Task: estimate the GGA-PBEsol result for Y2Rh2Au (P4/mbm).
Answer: formation energy -0.8 eV per atom

Q: What does HSE06 hybrid DFT give for In2TiF6(010) (C2/m) (15.0 Å film)?
A: The ionization potential is 6.5 eV.

Q: What does GGA-PBEsol give for W substituting for In (W_In) in zinc-blende InN (1 in 27) (remark: doubtful)?
A: The net spin moment of the cell is 0.287 μB and the largest spin moment on one atom is 0.059 μB.

Task: estimate the HSE06 hybrid DFT result for Cu2CrS4 (I-42m).
Answer: mean electron effective mass 1.56 electron masses

Q: What does BEEF-vdW give for AgCuSn(100) (I4/mmm) (6.2 Å film)?
A: The work function is 4.5 eV.

Q: What does PET-OMAD-S (machine-learned potential) give for S substituting for Te (S_Te) in Be3ZnTe4 (P-43m) (1 in 32)?
A: The substitution energy is -0.8 eV.

Task: estimate the AM05 result for ScZn2 (P63/mmc).
Answer: density of states within about 0.4 eV of the Fermi level 0.872 states/eV per atom

Q: What does r2SCAN meta-GGA give for Hf substituting for Ba (4-fold site) in palmierite-type Ba3Nb2O8 (R-3m) (1 in 6) (remark: doubtful)?
A: The largest spin moment on one atom is 0.748 μB.

Q: What does MS0 give for a neutral Ga vacancy (site 1 of 4) in InGa4P2Sb3 (R3m) (30-atom cell)?
A: The density of states within about 0.4 eV of the Fermi level is 0.246 states/eV per atom.

Task: estimate the GGA-PBEsol result for Ru3Co3Ni2Al4(100) (P2/m) (12.1 Å film).
Answer: surface energy 2.4 J/m²

Q: What does GGA-PBEsol give for B substituting for Ga (B_Ga) (site 1 of 2) in ZnGa4GeN6 (Cm) (1 in 12) (remark: doubtful: the cell isn't fully relaxed)?
A: The substitution energy is 0.5 eV.

Q: What does DFT-LDA give for LaCoPdSb2(110) (P4/nmm) (9.0 Å film) (remark: doubtful: it includes the strain energy of another functional's geometry)?
A: The surface energy is 1.2 J/m².

Q: What does GGA-PBEsol give for Tl5F3Br2 (C2/m)?
A: The hole mass (harmonic mean over directions) is 0.762 m_e, the shear modulus (Hill average) is 4.42 GPa, the Young's modulus (Hill average) is 11.98 GPa, the Poisson's ratio (Hill average) is 0.356 and the longitudinal speed of sound in a polycrystal is 1.636 km/s.

Task: estimate the PBEsol+DMFT result for Fe substituting for Co (Fe_Co) (site 1 of 2) in Co3C2Se2O10 (C2/m) (1 in 6).
Answer: largest lasting moment of a d shell in the paramagnet 3.853 μB and largest instantaneous moment of a d shell 3.873 μB

Task: estimate the HSE06 hybrid DFT result for YHOSe(010) (P21/m) (13.8 Å film).
Answer: ionization potential 5.4 eV

Q: What does rMS-RPBEl give for TaW3S8 (Imm2)?
A: The density of states within about 0.4 eV of the Fermi level is 0.235 states/eV per atom.